Calculated properties

compound & space group & system & theory & remark & result \\
\hline
SrCu2Si2 & #139 & - & r²SCAN+D3(BJ)-ATM+SOC & - & electronic density of states near the Fermi level (within about 0.2 eV) 0.307 states/eV per atom \\
Hf2NiSi3 & Fmmm & - & r²SCAN+SOC & - & electronic density of states near the Fermi level (within about 0.4 eV) 0.236 states/eV per atom \\
Rb2RuI6 & #225 & - & PBEsol & without LO-TO splitting & highest Γ-point phonon frequency 193 1/cm \\
SnGe7Se7Te & Pm & neutral Ge-on-Se antisite (site 2 of 7), 32-atom cell, from the pure elements & HSE06 & doubtful: it includes the strain energy of another functional's geometry & E_f 2.2 eV \\
MgSc2TaN4 & P2/m & neutral Sc vacancy (site 2 of 2), 32-atom cell & HISS & - & electronic density of states near the Fermi level (within about 0.4 eV) 0.043 states/eV per atom \\
Ba2ZnGa4Ge3 & #115 & neutral zinc antisite on the germanium site (4-fold site), 30-atom cell, from the pure elements & PBEsol & - & E_f 0.0 eV \\
V3As2 & P4/m & Bi substituting for As (8-fold site), 1 in 16 & SevenNet-0 (machine-learned potential) & - & energy of substitution 1.8 eV \\
ordered Ge0.1875Si0.8125 & #5 & neutral silicon vacancy (site 4 of 7), 48-atom cell, Ge-rich & r2SCAN & - & E_f 4.0 eV \\
TaNb2Mo3 & #65 & (010) surface plane, 4.6 Å film & PBEsol & - & surface energy per unit area 2.8 J m-2 \\
TaO2I & #63 & 2D form, 2 layers & TASK & - & electron effective mass m* 0.33 mₑ \\
Ru3B & #63 & (110) surface plane, 8.0 Å film & r²SCAN+D3(BJ)-ATM+SOC & doubtful: it includes the strain energy of another functional's geometry & surface energy per unit area 3.8 J m-2 \\
ScHfPtPd & #216 & - & r2SCAN & - & electronic density of states near the Fermi level (within about 0.4 eV) 0.764 states/eV per atom \\
BaPd2Au & #166 & (11-20) surface plane, 4.6 Å film & HSE06 & - & E_vac − EF 3.7 eV \\
CaZnGe & P63/mmc & Ni substituting for Zn, 1 in 8 & HSE06 & - & electronic density of states near the Fermi level (within about 0.4 eV) 0.197 states/eV per atom \\
Ca3La4 & I4/mmm & (101) surface, 7.4 Å film & SOGGA & doubtful & electronic density of states near the Fermi level (within about 0.2 eV) 1.706 states/eV per atom \\
Ti4MoRh11 & #40 & far pair & MS0 & - & electronic density of states near the Fermi level (within about 0.4 eV) 0.761 states/eV per atom \\